Calculations on Y2GaSn2 (Immm) with DFT (r2SCAN) yield an average volume per atom of 25.5 A^3/atom.

Calculations on ZrTiTa2V4Ge4 (Pmm2) (1 + 1 superlattice) with DFT (r2SCAN) yield an average volume per atom of 15.5 A^3/atom.